DFT results

1. PVSe4 in P-6m2, hexagonal: PW91 (remark: doubtful: it includes the strain energy of another functional's geometry) formation energy -0.20 eV per atom
2. Pt3PdGe2Si2 in Pm, monoclinic: revPBE (remark: doubtful: it includes the strain energy of another functional's geometry) formation energy -0.51 eV per atom
3. ScNbIr6B in F-43m, cubic: DFT-PBE formation energy -0.68 eV per atom
4. BaSrTbTaO6 in F-43m: DFT-PBE formation energy -3.12 eV per atom
5. TiTa2W2C5 in Imm2, orthorhombic: DFT-PBEsol formation energy -0.42 eV per atom
6. Pt2Si in Fm-3m, cubic: MACE-MPA-0 (machine-learned potential) formation energy -0.73 eV per atom; vs measured: Pt2Si (I4/mmm): formation enthalpy -213.4 kJ/mol
7. AuLuSSe in R3m, rhombohedral: SevenNet-l3i5 (machine-learned potential) formation energy -1.01 eV per atom
8. Mn3Ni3Sn2 in Amm2, orthorhombic: SevenNet-l3i5 (machine-learned potential) formation energy -0.06 eV per atom
9. ordered K0.75Na0.25Au2 in P3m1, trigonal: DFT-PBEsol (remark: doubtful: it includes the strain energy of another functional's geometry) formation energy -0.23 eV per atom
10. NaCsGeF6 in F-43m, cubic: DFT-PBEsol formation energy -2.72 eV per atom
11. V2CrCSb in Cmcm, orthorhombic: DFT-PBE formation energy -0.19 eV per atom
12. CsFeAlF6 in Imma, orthorhombic: PBE+U formation energy -3.34 eV per atom
13. NaSnFBr2 in P4/mmm, tetragonal: DFT-PBEsol formation energy -1.55 eV per atom
14. MgNiO2 in R-3m: DFT-PBEsol formation energy -1.72 eV per atom
15. Cu2GaScO4 in P-3m1, trigonal: MACE-MPA-0 (machine-learned potential) formation energy -1.97 eV per atom
16. Mo3ReS8 in Imm2, orthorhombic: DFT-PBE (remark: doubtful: it includes the strain energy of another functional's geometry) formation energy -0.73 eV per atom
17. MnP-type FeP in Pnma: DFT-PBEsol formation energy -0.76 eV per atom; vs measured: formation enthalpy -28 kcal/mol, or -0.607 eV/atom (298 K)
18. In3As2Sb in P2/m, monoclinic: DFT-r2SCAN formation energy -0.10 eV per atom
19. GaAlN2 in P3m1, P3m1 order with 17% unlike pairs: PBE+D3 formation energy -0.94 eV per atom
20. InGaScAlO6 in R3, rhombohedral: WC formation energy -2.56 eV per atom
21. ordered PbHf0.5Ti0.5O3 in P4mm, tetragonal: SCAN (remark: doubtful: it includes the strain energy of another functional's geometry) formation energy -2.69 eV per atom
22. ordered Zr0.5Ti0.5N in R-3m, rhombohedral: DFT-PBE formation energy -1.69 eV per atom
23. AlB3P4 in Imm2, orthorhombic: DFT (LDA) (remark: doubtful: it includes the strain energy of another functional's geometry) formation energy 0.26 eV per atom
24. Cs2PbTe3 in Cmcm: DFT-PBEsol formation energy -0.66 eV per atom